Computed values

## Ga2S2Te (space group I41md), Sn substituting for Te, 1 in 6
r2SCAN meta-GGA results
a: 7.131 Å
lattice parameter c: 10.23 Å
average distance from the impurity site to the 2 nearest atoms: 2.715 Å
volume change per atom: -0.193 %

## Cu$_3$AsS$_4$ (space group No. 121), Hg atom occupying a Cu lattice site (Hg$_{\mathrm{Cu}}$) (site 1 of 2), 1 in 15
PBEsol+D3 results
DOS within ~0.4 eV of E$_F$: 0.253 states/eV per atom

## VHfNbC3 (space group P3m1), (11-20) surface, 6.2 Å film
DFT (PBEsol) results
calculated band gap: 0.00 eV

## BaCaGa (space group P4/nmm)
MACE-MPA-0 (machine-learned potential) results
lowest optical phonon frequency at Γ (imaginary shown as negative): 49.42 cm-1

## BaV2CoO8 (space group P-3), (10-10) surface, 13.4 Å film
r2SCAN meta-GGA results
ionisation energy: 7.28 eV

## SrCaO$_2$ (space group No. 123), (1 1 0) surface plane, 7.4 Å film
r²SCAN+D3(BJ)-ATM results
electron affinity (EA): 0.86 eV

## Ti4MoWCr6 (space group I4/mmm)
rev-vdW-DF2 results
remark: doubtful: it includes the strain energy of another functional's geometry
formation energy from the elements: 0.03 eV per atom

## pyrite-type palladium pernitride, (0 0 1) surface plane, 7.3 Å film
DFT (PBEsol) results
calculated band gap: 0.00 eV

## La$_4$Sn$_3$ (space group No. 220)
r2SCAN meta-GGA results
formation energy from the elements: -0.94 eV per atom

## HgZnS2, (110) film, about 8 Å thick (on the ordered crystal's own axes), with Te for the outermost S
DFT (PBEsol) results
ionisation energy: 5.34 eV

## pentacopper silicide (space group No. 189), (10$\bar{1}$0) surface plane, 7.6 Å film
DFT (PBEsol) results
calculated band gap: 0.00 eV

## RhZn$_2$Ga (space group No. 11), (0 1 0) surface plane, 6.2 Å film
DFT (PBEsol) results
WF: 4.64 eV